## dissociation of adsorbed CH2CH into adsorbed CH2C and H on Ru(10-11)
harmonic transition-state theory on r2SCAN+rVV10//rev-vdW-DF2 results
remark: the same calculation in rev-vdW-DF2 missed its lab check on barriers
log10 k_fwd (s⁻¹) at 200 °C: 12.2
log10 k_fwd (s⁻¹) at 300 °C: 12.4
log10 k_fwd (s⁻¹) at 400 °C: 12.5
log10 kb (s⁻¹ per site, unit coverages) at 300 °C: 5.3

## N2H4* → NH2NH* + H* on Mo(110) precovered with 3.6 Br/nm², 1.12 nm² cell
harmonic transition-state theory on rev-vdW-DF2 results
remark: this method missed its lab check on clean surfaces' barriers
log10 k_fwd (s⁻¹) at 200 °C: 8.6
log10 k_fwd (s⁻¹) at 300 °C: 9.4
log10 k_fwd (s⁻¹) at 400 °C: 9.9
log10 kb (s⁻¹ per site, unit coverages) at 300 °C: -0.3